Computed values

| crystal | symmetry | functional | formation energy per atom [eV/atom] |
|---|---|---|---|
| Ir4LiCsSi4 | P4/mmm | PBE | -0.58 |
| La2TeS2 | Immm | r²SCAN+rVV10 | -2.24 |
| Si(SO4)2 | P-3 | r²SCAN+D4 | -1.71 |
| HfCu4In | F-43m | r2SCAN | -0.14 |